| crystal | symmetry | theory | remark | theoretical band gap [eV] |
|---|---|---|---|---|
| neodymium titanium oxide Nd₂Ti₂O₇ | P2₁/c | r2SCAN | 4f levels left out | 3.44 |
| BaGaSiH | P3̄m1 | HSE06 | - | 0.30 |
| cesium calcium telluride Cs₂CaTe₂ | Ibam | DD-r2SCANH with spin-orbit coupling | - | 4.00 |
| SbOF | Aem2 | HSE06 | - | 4.37 |
| gold scandium chloride AuScCl₄ | C2/c | HSE06 | - | 3.03 |
| lithium hydride LiH | P6̄m2 | HSE06 | - | 2.72 |
| cesium copper fluoride CsCuF₄ | I4/mcm | r2SCAN+rVV10 | - | 2.04 |
| potassium lithium molybdenum oxide KLiMoO₄ | Cc | DD-r2SCANH with spin-orbit coupling | - | 8.33 |